Computed values

Within transition-state theory on rev-vdW-DF2//r2SCAN+rVV10 (no better than guessing on published processes), the initial uptake of bis(cyclopentadienyl)ruthenium after the inhibitor trimethoxy(propyl)silane (100 Pa; a full layer wherever it stays) on bare TiN(100) vs. a-SiO$_2$, σ(OH) = 4.1 nm⁻² (p$_{precursor}$ = 10 Pa) (remark: this method missed its lab check on sticking probabilities; first steps on ideal surfaces, not a film's selectivity; one patch of a glass that a learned potential made; the limits are for a further step that takes 1 s or no time; the slab has a lower form; this approach missed its lab check on selectivity; uptake on TiN(100) may be too high) is found to have a lower-bound log₁₀ uptake-rate ratio, TiN(100)/SiO$_2$, at 150 °C of 5.2, a lower-bound log₁₀ uptake-rate ratio, TiN(100)/SiO$_2$, at 250 °C of 3.4, a lower-bound log₁₀ uptake-rate ratio, TiN(100)/SiO$_2$, at 350 °C of 2.3, an upper limit of log10 of the uptake rate on TiN(100) over that on SiO$_2$ at 150 °C of 10.3, an upper limit of log10 of the uptake rate on TiN(100) over that on SiO$_2$ at 250 °C of 7.5 and an upper limit of log10 of the uptake rate on TiN(100) over that on SiO$_2$ at 350 °C of 5.7.